Simulation summary

compound	system	functional	result
chlorine-terminated Ge(001)-2×1 surface	neutral B atom on Ge's site, cell cross-section 1.28 nm² parallel to the surface	r²SCAN+rVV10	mean length of the B atom's bonds to the host (in the top atomic layer) 2.16 Å; mean length of the B atom's bonds to the host (in the second atomic layer) 2.12 Å; mean length of the B atom's bonds to the host (in the third atomic layer (between the dimer rows)) 2.17 Å; mean length of the B atom's bonds to the host (in the third atomic layer (under a dimer row)) 2.12 Å; mean length of the B atom's bonds to the host (in the fourth atomic layer (between the dimer rows)) 2.16 Å; mean length of the B atom's bonds to the host (in the fourth atomic layer (under a dimer row)) 2.12 Å
bare GaN(10$\bar{1}$0) surface	neutral B atom on Ga's site, cell cross-section 1.32 nm² parallel to the surface	r²SCAN+rVV10	mean length of the B atom's bonds to the host (in the top atomic layer) 1.51 Å; mean length of the B atom's bonds to the host (in the second atomic layer) 1.64 Å; mean length of the B atom's bonds to the host (in the third atomic layer) 1.66 Å; mean length of the B atom's bonds to the host (in the fourth atomic layer) 1.66 Å; mean length of the B atom's bonds to the host (in the sixth atomic layer) 1.67 Å